First-principles data

crystal	symmetry	method	n(0)	ion-clamped dielectric constant	real refractive index (589 nm)	long-wavelength Δn	double refraction for 589 nm light	absorption threshold for vertical transitions at α = 1 μm⁻¹ [eV]
orthorhombic SrLaCuTe$_{2}$S	Cmcm	r2SCAN+rVV10 shifted to the HSE06 gap	2.79	7.80	3.24	0.045	0.234	1.95